At the r2SCAN+rVV10 level, a cubic YNiSb(110)/tetragonal CuGaS$_2$(110) stack shows a work of separation (WoS) of 1.41 J m⁻², a shortest interfacial contact distance of 2.26 angstrom and an interface dipole barrier of -1.39 eV.
According to r²SCAN, EuIr$_2$As$_2$ (P4/nmm) has a largest site-resolved magnetic moment of 6.72 μ_B, a saturation magnetization of 0.00 T, an unsigned degree of spin polarisation at E$_F$ of 0.00 % and an E(lowest non-FM order) − E(FM) of -11 meV per magnetic atom.
At the r2SCAN+rVV10 with HSE06 band edges level, a trigonal SiTe$_2$(01$\bar{1}$1) contact on cubic PbSe(100), fit 2 (remark: this method failed a lab check: a barrier's change between two metals on one substrate) shows a p-type Schottky barrier of -0.145 eV.
According to r2SCAN+rVV10 with HSE06 band edges, a tetragonal MoO$_2$(100) contact on tetragonal BaSe$_3$(100) (remark: this method failed a lab check: a barrier's change between two metals on one substrate) has an n-type Schottky barrier of 0.833 eV and a p-type Schottky barrier of 1.02 eV.